{"formula": "cubic HfFe₄Pt", "sg": "F4̄3m", "case": "neutral Pt vacancy (VPt), 24-atom simulation cell, with respect to the elemental phases", "xc": "DFT (LDA)", "remark": "doubtful: it includes the strain energy of another functional's geometry", "formation energy [eV]": 4.13}